{"compound": "clean Si(001)-2×1 with rebonded SB steps", "system": "reaction SiH3Cl(g) → SiH2Cl* + H* (dissociative adsorption) at the two atoms of the upper terrace's last dimer (bare Si and bare Si), 4.73 nm² cell", "method": "transition-state theory on rev-vdW-DF2//r2SCAN+rVV10", "remark": "r2SCAN+rVV10 missed its lab check on barriers; the steps were kept buckled, though a level form with spins is lower in some methods", "base-10 logarithm of the rate constant (s⁻¹) at 800 °C, with the adsorbed state as the initial state": 10.3, "base-10 logarithm of the rate constant (s⁻¹) at 1000 °C, with the adsorbed state as the initial state": 10.5}
{"compound": "otherwise H-saturated Si(001)(2×1)", "system": "reaction SiHCl3(g) → SiHCl2* + Cl* (dissociative adsorption; SiHCl2 goes to the Si atom and Cl to the Ga atom) at the two atoms of one dimer (bare Si and bare Ga), 2.36 nm² supercell", "method": "transition-state theory on rev-vdW-DF2//r2SCAN+rVV10", "remark": "r2SCAN+rVV10 missed its lab check on barriers", "base-10 logarithm of the rate constant (s⁻¹) at 800 °C, with the adsorbed state as the initial state": 10.2, "base-10 logarithm of the rate constant (s⁻¹) at 1000 °C, with the adsorbed state as the initial state": 10.5}
{"compound": "otherwise H-covered Ge(110)", "system": "reaction GeH3C4H9(g) → GeH2C4H9* + H* (dissociative adsorption) at two bonded surface atoms (bare Ge and bare Ge), 1.36 nm² cell", "method": "transition-state theory on HSE06-D3(BJ)//r2SCAN+rVV10 with a ωB97M-V cluster correction", "remark": "r2SCAN+rVV10 missed its lab check on barriers", "base-10 logarithm of the rate constant (s⁻¹) at 300 °C, with the adsorbed state as the initial state": 5.6, "base-10 logarithm of the rate constant (s⁻¹) at 400 °C, with the adsorbed state as the initial state": 6.6, "base-10 logarithm of the rate constant (s⁻¹) at 500 °C, with the adsorbed state as the initial state": 7.4}
{"compound": "otherwise clean GaAs(111)A-2×2", "system": "reaction H* + H* → H2(g) (recombinative desorption) at two bonded surface atoms (Ga-H and As-H), 1.66 nm² supercell", "method": "transition-state theory on RPBE//r2SCAN+rVV10", "remark": "r2SCAN+rVV10 missed its lab check on barriers; a higher saddle may lie on the way", "log10(k/s⁻¹) at 400 °C": 4.5, "log10(k/s⁻¹) at 550 °C": 6.1, "log10(k/s⁻¹) at 700 °C": 7.2}
{"compound": "amorphous InGaZnO₄ surface with an OH density of 6.9 nm⁻²", "system": "reaction O-H* + O-AlMe(OiPr)* → (O)2Al(OiPr)* + CH4 (later ligand exchange; following O-H* + AlMe2(OiPr) → O-AlMe(OiPr)* + CH4; the grafted Al is bonded to two O of the surface), 1.16 nm² supercell", "method": "transition-state theory on r2SCAN+rVV10", "remark": "this method missed its lab check on barriers; one patch of a glass that a learned potential made", "log10(k/s⁻¹) at 100 °C": -16.4, "log10(k/s⁻¹) at 200 °C": -10.3, "log10(k/s⁻¹) at 300 °C": -6.3, "log10(k/s⁻¹) at 400 °C": -3.5}
{"compound": "amorphous SiO₂ surface with an OH density of 4.1 nm⁻²", "system": "etch step (*O)SiF3 + HF(g) + NH3(g) → *OH + NH3(g) + SiF4(g) (HF breaking the last Si-O back bond, with NH3 as the proton's relay; once the site has reacted with 2 HF), initial bond lengths at one Si site: Si–F 1.56, 1.57, 1.57 Å, Si–O 1.60 Å, cell area 1.45 nm²", "method": "transition-state theory on HSE06-D3(BJ)//r2SCAN+rVV10", "remark": "r2SCAN+rVV10 missed its lab check on barriers; one patch of a glass that a learned potential made; one site of one small amorphous model; the products lie above the transition state; the surface is metastable, as it has a lower form", "lg(k/s⁻¹) at 25 °C, reactant state an intermediate": 6.0, "lg(k/s⁻¹) at 250 °C, reactant state an intermediate": 9.3, "lg(k/s⁻¹) at 600 °C, reactant state an intermediate": 11.0}
{"compound": "otherwise H-covered Si(001)-2×1", "system": "reaction SiCl4(g) → SiCl3* + Cl* (dissociative adsorption; SiCl3 goes to the Ge atom and Cl to the Si atom) at neighbouring atoms of two dimers in one row (bare Si and bare Ge), 2.36 nm² cell", "method": "transition-state theory on r2SCAN+rVV10", "remark": "this method missed its lab check on barriers", "base-10 logarithm of the rate constant (s⁻¹) at 800 °C, with the adsorbed state as the initial state": 10.5, "base-10 logarithm of the rate constant (s⁻¹) at 1000 °C, with the adsorbed state as the initial state": 10.8}
{"compound": "α-AlF3(11-20)", "system": "ligand transfer F* + TiCl4 → Cl* + TiFCl3, which hands Cl to a top Al atom (originally bonded to 5 F), 1.39 nm² cell", "method": "transition-state theory on ωB97M-V//r2SCAN+rVV10", "remark": "r2SCAN+rVV10 missed its lab check on barriers; a higher saddle may lie on the way; a ligand has nearly transferred in the adsorbed state; a lower path may exist; the products lie above the transition state", "base-10 logarithm of the forward rate constant in s⁻¹ at 150 °C, with the adsorbed state as the initial state": 7.1, "base-10 logarithm of the forward rate constant in s⁻¹ at 250 °C, with the adsorbed state as the initial state": 8.0, "base-10 logarithm of the forward rate constant in s⁻¹ at 350 °C, with the adsorbed state as the initial state": 8.6}
{"compound": "otherwise H-saturated Ge(001)(2×1)", "system": "reaction BH3(g) → BH2* + H* (dissociative adsorption; BH2 goes to the Sn atom and H to the Ge atom) at the two atoms of one dimer (bare Ge and bare Sn), 2.56 nm² supercell", "method": "transition-state theory on HSE06-D3(BJ)//r2SCAN+rVV10", "remark": "r2SCAN+rVV10 missed its lab check on barriers", "base-10 logarithm of the rate constant (s⁻¹) at 300 °C, with the adsorbed state as the initial state": 11.4, "base-10 logarithm of the rate constant (s⁻¹) at 400 °C, with the adsorbed state as the initial state": 11.7, "base-10 logarithm of the rate constant (s⁻¹) at 500 °C, with the adsorbed state as the initial state": 11.8}
{"compound": "AlN(101̄0) with adsorbed NH₂ (one per top Al) and H (one per top N)", "system": "reaction N-H* + MoO2Cl2 → N-MoO2Cl* + HCl (first ligand exchange), 0.93 nm² supercell", "method": "transition-state theory on r2SCAN+rVV10", "remark": "this method missed its lab check on barriers; a lower path may exist; the products lie above the transition state", "base-10 logarithm of the rate constant (s⁻¹) at 100 °C, with the adsorbed state as the initial state": 6.1, "base-10 logarithm of the rate constant (s⁻¹) at 200 °C, with the adsorbed state as the initial state": 7.6, "base-10 logarithm of the rate constant (s⁻¹) at 300 °C, with the adsorbed state as the initial state": 8.5, "base-10 logarithm of the rate constant (s⁻¹) at 400 °C, with the adsorbed state as the initial state": 9.2}
{"compound": "SrTiO₃(001) (tetragonal phase, TiO₂ termination, no adsorbates)", "system": "etch step *Ti + *OH + HBr(g) → *Ti-Br + H2O(g) (HBr turning OH into H2O, with its Br going to Ti; once the site has reacted with 1 HBr), 1.21 nm² supercell", "method": "transition-state theory on rev-vdW-DF2//r2SCAN+rVV10", "remark": "not checked against measurements; a barrierless path may exist; the products lie above the transition state; the reference surface relaxed to a lower form", "base-10 logarithm of the forward rate constant in s⁻¹ at 25 °C, with the adsorbed state as the initial state": 9.3, "base-10 logarithm of the forward rate constant in s⁻¹ at 250 °C, with the adsorbed state as the initial state": 10.8, "base-10 logarithm of the forward rate constant in s⁻¹ at 600 °C, with the adsorbed state as the initial state": 11.7}
{"compound": "β-Si₃N₄(0001) terminated with 6.0 NH₂ and 6.0 NH groups per nm²", "system": "reaction N-Hf(NH2)2(NMe2)* + NH3 → N-Hf(NH2)3* + HNMe2 (co-reactant's ligand exchange; following N-H* + Hf(NMe2)4 → N-Hf(NMe2)3* + HNMe2 and then N-Hf(NMe2)3* + NH3 → N-Hf(NH2)(NMe2)2* + HNMe2 and then N-Hf(NH2)(NMe2)2* + NH3 → N-Hf(NH2)2(NMe2)* + HNMe2; the grafted Hf is bonded to one N, one NH and one NH2 of the surface), 1.50 nm² supercell", "method": "transition-state theory on r2SCAN+rVV10", "remark": "this method missed its lab check on barriers; the products lie above the transition state", "base-10 logarithm of the rate constant (s⁻¹) at 300 °C, with the adsorbed state as the initial state": 6.5, "base-10 logarithm of the rate constant (s⁻¹) at 400 °C, with the adsorbed state as the initial state": 7.5}
{"compound": "InP(100)-(2×2), ending in P dimers with one H each", "system": "etch step *In + *PH + HF(g) + H2O(g) → *In-F + *PH-H + H2O(g) (HF splitting its H-F bond over In and PH, with H2O as the proton's relay), 1.39 nm² supercell", "method": "transition-state theory on RPBE//r2SCAN+rVV10", "remark": "not checked against measurements", "base-10 logarithm of the forward rate constant in s⁻¹ at 25 °C, with the adsorbed state as the initial state": -1.1, "base-10 logarithm of the forward rate constant in s⁻¹ at 250 °C, with the adsorbed state as the initial state": 4.3, "base-10 logarithm of the forward rate constant in s⁻¹ at 600 °C, with the adsorbed state as the initial state": 7.2}
{"compound": "hydroxylated α-Al₂O₃(0001) with 15.3 bridging OH/nm²", "system": "reaction O-H* + AlH3(NEtMe2) → O-AlH2(NEtMe2)* + H2 (first ligand exchange), 1.37 nm² supercell", "method": "transition-state theory on ωB97M-V//r2SCAN+rVV10", "remark": "r2SCAN+rVV10 missed its lab check on barriers", "base-10 logarithm of the rate constant (s⁻¹) at 100 °C, with the adsorbed state as the initial state": 2.6, "base-10 logarithm of the rate constant (s⁻¹) at 200 °C, with the adsorbed state as the initial state": 4.7, "base-10 logarithm of the rate constant (s⁻¹) at 300 °C, with the adsorbed state as the initial state": 6.1, "base-10 logarithm of the rate constant (s⁻¹) at 400 °C, with the adsorbed state as the initial state": 7.1}
{"compound": "amorphous Si₂N₂O surface bearing 1.7 NH₂ groups, 3.4 OH groups and 3.4 NH groups per square nanometer", "system": "etch step (*NH)2(*O)SiF + HF(g) + H2O(g) → (*NH)(*O)SiF2 + *NH2 + H2O(g) (HF breaking the Si-N back bond, with H2O as the proton's relay), before its 1.71 Å bond breaks, the reacting Si has bonded neighbors F at 1.59 Å, O at 1.64 Å and N at 1.69 and 1.71 Å, simulation cell area 1.18 nm²", "method": "transition-state theory on HSE06-D3(BJ)//r2SCAN+rVV10", "remark": "r2SCAN+rVV10 missed its lab check on barriers; its edge-sharing tetrahedra may be unusually reactive; one patch of a glass that a learned potential made; one site of one small amorphous model; the surface is metastable, as it has a lower form", "log10 of the forward rate constant (s⁻¹) at 25 °C, starting from the adsorbed reactant": -3.4, "log10 of the forward rate constant (s⁻¹) at 250 °C, starting from the adsorbed reactant": 2.9, "log10 of the forward rate constant (s⁻¹) at 600 °C, starting from the adsorbed reactant": 6.1}
{"compound": "GaN (101̄0) surface, otherwise clean", "system": "reaction H* + H* → H2(g) (recombinative desorption) at two top atoms that surface each other across a trough (Ga-H and N-H), 1.32 nm² supercell", "method": "transition-state theory on RPBE//r2SCAN+rVV10", "remark": "r2SCAN+rVV10 missed its lab check on barriers", "log10(k/s⁻¹) at 700 °C": 6.5, "log10(k/s⁻¹) at 900 °C": 7.6, "log10(k/s⁻¹) at 1100 °C": 8.4}
{"compound": "bare wurtzite ZnO(10-10)", "system": "ligand transfer O* + NbF5 → O-NbF4* + F*, which hands F to a top Zn atom (originally bonded to 3 O), 1.34 nm² cell", "method": "transition-state theory on RPBE//r2SCAN+rVV10", "remark": "not checked against measurements; a higher saddle may lie on the way", "base-10 logarithm of the forward rate constant in s⁻¹ at 150 °C, with the adsorbed state as the initial state": 8.2, "base-10 logarithm of the forward rate constant in s⁻¹ at 250 °C, with the adsorbed state as the initial state": 9.2, "base-10 logarithm of the forward rate constant in s⁻¹ at 350 °C, with the adsorbed state as the initial state": 9.8}
{"compound": "clean amorphous HfO₂ surface", "system": "ligand transfer O* + NbF5 → O-NbF4* + F*, which hands F to a top Hf atom (originally bonded to 5 O), 1.19 nm² supercell", "method": "transition-state theory on rev-vdW-DF2//r2SCAN+rVV10", "remark": "not checked against measurements; a higher saddle may lie on the way; a ligand has nearly transferred in the adsorbed state; one patch of a glass that a learned potential made", "base-10 logarithm of the forward rate constant in s⁻¹ at 150 °C, with the adsorbed state as the initial state": 9.3, "base-10 logarithm of the forward rate constant in s⁻¹ at 250 °C, with the adsorbed state as the initial state": 9.9, "base-10 logarithm of the forward rate constant in s⁻¹ at 350 °C, with the adsorbed state as the initial state": 10.4}
{"compound": "clean Si(001)-2×1, with one As atom in the nearest like top site that isn't bonded to the site", "system": "reaction Si2H6(g) → Si2H5* + H* (dissociative adsorption) at the two atoms of one dimer (bare Si and bare Si), 2.36 nm² cell", "method": "transition-state theory on r2SCAN+rVV10", "remark": "this method missed its lab check on barriers", "base-10 logarithm of the rate constant (s⁻¹) at 800 °C, with the adsorbed state as the initial state": 10.8, "base-10 logarithm of the rate constant (s⁻¹) at 1000 °C, with the adsorbed state as the initial state": 10.9}
{"compound": "hydroxylated anatase TiO₂(001) surface with a terminal OH density of 4.7 nm⁻²", "system": "reaction OH* + aniline → NHPh* + H2O (surface group's replacement), 1.28 nm² supercell", "method": "transition-state theory on rev-vdW-DF2//r2SCAN+rVV10", "remark": "not checked against measurements; the barrier may be largely the molecule's release from another site; the products lie above the transition state", "base-10 logarithm of the rate constant (s⁻¹) at 100 °C, with the adsorbed state as the initial state": -1.1, "base-10 logarithm of the rate constant (s⁻¹) at 200 °C, with the adsorbed state as the initial state": 1.9, "base-10 logarithm of the rate constant (s⁻¹) at 300 °C, with the adsorbed state as the initial state": 3.8, "base-10 logarithm of the rate constant (s⁻¹) at 400 °C, with the adsorbed state as the initial state": 5.2}
{"compound": "hydroxyl-terminated β-Ga₂O₃(010), 5.8 terminal OH and 5.8 bridging OH per nm²", "system": "reaction O-H* + HfCl4 → O-HfCl3* + HCl (first ligand exchange), 1.37 nm² supercell", "method": "transition-state theory on rev-vdW-DF2//r2SCAN+rVV10", "remark": "r2SCAN+rVV10 missed its lab check on barriers; a higher saddle may lie on the way; the products lie above the transition state", "base-10 logarithm of the rate constant (s⁻¹) at 100 °C, with the adsorbed state as the initial state": -5.9, "base-10 logarithm of the rate constant (s⁻¹) at 200 °C, with the adsorbed state as the initial state": -1.8, "base-10 logarithm of the rate constant (s⁻¹) at 300 °C, with the adsorbed state as the initial state": 0.9, "base-10 logarithm of the rate constant (s⁻¹) at 400 °C, with the adsorbed state as the initial state": 2.7}
{"compound": "adsorbate-free α-MoO₃(010)", "system": "ligand transfer O* + Hacac → O-H* + acac*, which hands acac to a top Mo atom (originally bonded to 6 O), 1.29 nm² supercell", "method": "transition-state theory on HSE06-D3(BJ)//r2SCAN+rVV10", "remark": "not checked against measurements; the slab may be too thin", "base-10 logarithm of the forward rate constant in s⁻¹ at 150 °C, with the adsorbed state as the initial state": -0.9, "base-10 logarithm of the forward rate constant in s⁻¹ at 250 °C, with the adsorbed state as the initial state": 1.7, "base-10 logarithm of the forward rate constant in s⁻¹ at 350 °C, with the adsorbed state as the initial state": 3.4}
{"compound": "Nb(110) with a terrace Br coverage of 0.8 nm⁻²", "system": "etch step *NbBr + *Br → NbBr2(g) (the Nb is an adatom, and takes Br from the terrace), 1.23 nm² supercell", "method": "transition-state theory on RPBE//r2SCAN+rVV10", "remark": "not checked against measurements; its electronic state is in doubt; the products lie above the transition state", "log10(k/s⁻¹) for barrier crossing at 25 °C": 7.9, "log10(k/s⁻¹) for barrier crossing at 250 °C": 10.0, "log10(k/s⁻¹) for barrier crossing at 600 °C": 11.1}